Crystal	Case	Theory	Density of states within about 0.4 eV of the Fermi level [states/eV per atom]
rutile IrO₂	S_O, site fraction 1/16	r2SCAN meta-GGA	0.456